Simulation summary

Compound & Symmetry & Case & Method & Remark & Result \\
\hline
amorphous indium-gallium oxide (3:1 In:Ga) & - & O atom (of a hydroxyl; neighbours In at 2.14 Å (which has 6 O), In at 2.16 Å (5 O); H at 0.991 Å; 0.99 Å from the defect) at interstitial H (charge -1; as a hydroxyl; nearest metals Ga at 2.4 Å, In at 2.4 Å, In at 2.5 Å, In at 2.7 Å and In at 3.5 Å) & LAK ΔSCF on r2SCAN geometries & a learned potential made the glass; metals trap two of the electrons, and in HSE06 such forms are almost never as stable as charge +1; includes a lasting rearrangement of the glass; without the cell's charged background, about 0.2 eV higher per unit of positive charge & core-level O 1s binding-energy shift (relative to its element's mean in the defect-free film) 1.21 eV \\
amorphous Ga-Zn oxide (Ga:Zn = 1:1) & - & O atom (neighbours Ga at 1.91 Å (which has 4 O), Zn at 1.92 Å (4 O), Zn at 1.98 Å (4 O), Zn at 2.17 Å (4 O); 3.84 Å from the defect) at an O vacancy (charge 0; the missing O was bonded to 2 Ga and 1 Zn; nearest metals Ga at 1.5 Å, Ga at 1.7 Å, Ga at 3.5 Å, Ga at 3.6 Å and Zn at 3.6 Å) & LAK ΔSCF on r2SCAN geometries & not checked against measurements; a learned potential made the glass; includes a lasting rearrangement of the glass & core-level O 1s binding-energy shift (relative to its element's mean in the defect-free film) -0.24 eV \\
amorphous indium gallium zinc oxide with an atomic ratio of In:Ga:Zn = 3:1:1 & - & hydroxyl's O at interstitial H (charge +1) & r2SCAN ΔSCF & a learned potential made the glass; without the cell's charged background, about 0.2 eV higher per unit of positive charge; some sites aren't minima in HSE06; some sites include a lasting rearrangement of the glass & core-level O 1s binding-energy shift (relative to its element's mean in the defect-free film, mean over 32 sites) 1.52 eV; core-level O 1s binding-energy shift (relative to its element's mean in the defect-free film, lowest of 32 sites) 0.62 eV; core-level O 1s binding-energy shift (relative to its element's mean in the defect-free film, highest of 32 sites) 2.04 eV; core-level O 1s binding-energy shift (relative to its element's mean in the defect-free film, mean over the 5 sites where it's bonded to 2 In and 1 Zn) 1.54 eV; core-level O 1s binding-energy shift (relative to its element's mean in the defect-free film, mean over the 13 sites where it's bonded to 3 In) 1.61 eV \\
Al2O3 on Al0.25Ga0.75N(0001) & - & O atom (bonded to 1 H at 0.98 Å and 2 Al at 1.77 to 1.81 Å; bonded to the added H; 4.9 Å into the amorphous Al2O3 from the interface at the Ga face (0001) of Al0.25Ga0.75N) at interstitial H (charge +1; 4.9 Å into the amorphous Al2O3 from the interface at the N face (000-1) of Al0.25Ga0.75N) in a stack & HSE06 ΔSCF & atoms' shifts narrowly missed their lab check; one small model of the interface; the glass has partly ordered & core-level O 1s binding-energy shift (relative to the mean line inside the amorphous Al2O3 without the defect) 1.81 eV \\
hydroxyl-covered monoclinic ZrO₂(001) with a bridging OH density of 7.5 × 10¹⁴ cm⁻² & - & O atom (in C4H13HfN2O; bonded to H and Hf, and to Zr of the surface) of the adsorbed product of the step O-Hf(NMe2)3* + H2O → O-Hf(NMe2)2(OH)* + HNMe2 (earlier: Hf(NMe2)4 binds at O-H and loses NMe2 as HNMe2), adsorbed at an areal density of 0.93/nm² & PBEsol ΔSCF on r2SCAN+rVV10 geometries & not checked against measurements; the product may have lower forms & core-level O 1s binding-energy shift (relative to O bonded to 2 H in gaseous H2O) -3.19 eV \\
bixbyite indium oxide & Ia3̄ & Ga_In–W_In pair, charge +3, on the In site with 6 O at 2.13 to 2.23 Å, atom: O with 1 Ga at 2.05 Å, 1 W at 2.10 Å, 2 In at 2.30 to 2.35 Å and 1 O at 2.56 Å, 2.1 Å from the defect & PBEsol ΔSCF on r2SCAN geometries & such values missed their lab check & core-level O 1s binding-energy shift (relative to the perfect crystal) 1.32 eV \\
Al2O3 on Si(001) & - & O atom (bonded to 1 Si at 1.58 Å and 1 Al at 1.77 Å with an angle of 148°; 3.0 Å from the defect's centre; 0.2 Å into the amorphous Al2O3 from the interface) at a Si dangling bond (backed by two Si and one O) with P in place of the Si (charge -2; 0.5 Å into the Si from the interface) in a stack & r2SCAN ΔSCF on HSE06 geometries & atoms' shifts narrowly missed their lab check; one small model of the interface; includes a wider rearrangement of the stack; the defect has rebonded away from its first site & core-level O 1s binding-energy shift (relative to the mean line inside the amorphous Al2O3 without the defect) -2.43 eV \\
HZO & Pc & Mg_Hf–W_Hf pair, polar orthorhombic phase, Hf and Zr in alternate (001) planes, charge 0, atom: O with 1 W at 1.79 Å, 1 Zr at 2.33 Å and 1 Mg at 2.44 Å, 1.8 Å from the defect & PBEsol ΔSCF on r2SCAN geometries & such values missed their lab check & core-level O 1s binding-energy shift (relative to the same site in the perfect crystal) 0.88 eV; core-level O 1s binding-energy shift (relative to the mean over O's sites in the perfect crystal) 0.65 eV \\
non-crystalline HfO₂ on top of a single WSe₂ monolayer & - & O atom (bonded to 3 Hf at 2.09 to 2.19 Å; 3.1 Å from the defect's centre; 4.6 Å into the amorphous HfO2 from the interface) at an O vacancy (charge +2; 6.4 Å into the amorphous HfO2 from the interface) in a stack & r2SCAN ΔSCF on HSE06+D3(BJ) geometries & atoms' shifts narrowly missed their lab check; one small model of the interface; includes a wider rearrangement of the stack; an unsure alignment; atoms move off their sites; the defect has rebonded away from its first site & core-level O 1s binding-energy shift (relative to the mean line inside the amorphous HfO2 without the defect) 0.59 eV \\
cubic yttrium oxide & Ia3̄ & Hf_Y–Va_Y pair, charge -2, on the Y site with 6 O at 2.28 Å and the Y site with 6 O at 2.25 to 2.33 Å, atom: O with 1 Hf at 2.07 Å, 2 Y at 2.18 to 2.19 Å and 1 O at 2.69 Å, 2.1 Å from the defect & r2SCAN ΔSCF & such values missed their lab check & core-level O 1s binding-energy shift (relative to the perfect crystal) -0.77 eV; initial-state part of the O 1s shift (relative to the perfect crystal) -0.78 eV; final-state (screening) part of the O 1s shift (relative to the perfect crystal) 0.01 eV \\
amorphous In-Ga-Zn oxide (In:Ga:Zn = 2:1:3) & - & O atom (neighbours Zn at 1.89 Å (which has 3 O), Zn at 1.89 Å (4 O), In at 2.00 Å (5 O); 2.52 Å from the defect) at an O vacancy holding one H (charge -1; as H on metal; the missing O was bonded to 2 In and 2 Zn; nearest metals Zn at 1.7 Å, In at 1.8 Å, Zn at 2.0 Å, In at 2.4 Å and In at 3.5 Å) & LAK ΔSCF on r2SCAN geometries & not checked against measurements; a learned potential made the glass; it may ionize in a larger cell; metals trap two of the electrons, and in HSE06 such forms are almost never as stable as charge +1; without the cell's charged background, about 0.2 eV higher per unit of positive charge & core-level O 1s binding-energy shift (relative to its element's mean in the defect-free film) -0.56 eV \\
amorphous Al₂O₃ sandwiched between W(110) electrodes with 6.2 additional O atoms/nm² & - & O atom (bonded to 3 Al at 1.78 to 1.92 Å; 2.5 Å from the defect's centre; 3.7 Å into the amorphous Al2O3 from the electrode's outer plane) at an O vacancy (1.4 Å outside the electrode's outer plane) in a stack & r2SCAN ΔSCF & atoms' shifts narrowly missed their lab check; one small model of the interface; the stack has a lower, rebuilt form & core-level O 1s binding-energy shift (relative to the same atom without the defect) -0.21 eV \\
hydroxylated α-Al₂O₃(0001) surface with 15.3 bridging OH groups per nm² & - & O atom (in C10H14IrO4; bonded to C and Ir; O-C 1.28 Å, O-Ir 2.04 Å) of the adsorbed product of the step O-H* + Ir(acac)3 → O-Ir(acac)2* + Hacac, adsorbed at an areal density of 0.73/nm² & r2SCAN ΔSCF on r2SCAN+rVV10 geometries & not checked against measurements; the product may have lower forms & core-level O 1s binding-energy shift (relative to O bonded to C and Ir in gaseous Ir(acac)3) -1.62 eV; initial-state part of the O 1s shift (relative to O bonded to C and Ir in gaseous Ir(acac)3) -0.97 eV; final-state (screening) part of the O 1s shift (relative to O bonded to C and Ir in gaseous Ir(acac)3) -0.65 eV \\
amorphous gallium-zinc oxide (1:5 Ga:Zn) & - & O atom (neighbours Ga at 1.79 Å (which has 4 O), Ga at 1.83 Å (4 O), Zn at 2.12 Å (5 O)), undefected host, quenched structure no. 5 & r2SCAN ΔSCF & not checked against measurements; a learned potential made the glass & core-level O 1s binding-energy shift (relative to its element's mean in the defect-free film) 0.31 eV \\
amorphous indium-gallium oxide (1:2 In:Ga) & - & O atom (of a hydroxyl; neighbours Ga at 1.83 Å (which has 4 O), In at 2.19 Å (6 O); H at 0.974 Å; 0.97 Å from the defect) at interstitial H (charge -1; as a hydroxyl; nearest metals Ga at 2.5 Å, In at 2.7 Å, Ga at 2.8 Å, Ga at 3.0 Å and In at 3.1 Å) & HSE06 ΔSCF on r2SCAN geometries & a learned potential made the glass; metals trap two of the electrons, and in HSE06 such forms are almost never as stable as charge +1; without the cell's charged background, about 0.2 eV higher per unit of positive charge & core-level O 1s binding-energy shift (relative to its element's mean in the defect-free film) 1.02 eV \\
amorphous indium-zinc oxide (1:1 In:Zn) & - & O atom (neighbours Zn at 2.04 Å (which has 3 O), In at 2.10 Å (6 O), In at 2.15 Å (5 O); 2.36 Å from the defect) at an O vacancy with one H 2.2 Å away (charge -1; as H on metal; the missing O was bonded to 2 In and 1 Zn; the metals nearest to the vacant site are Zn at 1.7 Å, In at 1.7 Å, In at 1.9 Å, Zn at 3.1 Å and Zn at 3.5 Å) & HSE06 ΔSCF on r2SCAN geometries & not checked against measurements; a learned potential made the glass; it may ionize in a larger cell; metals trap two of the electrons, and in HSE06 such forms are almost never as stable as charge +1; without the cell's charged background, about 0.2 eV higher per unit of positive charge & core-level O 1s binding-energy shift (relative to its element's mean in the defect-free film) -0.57 eV \\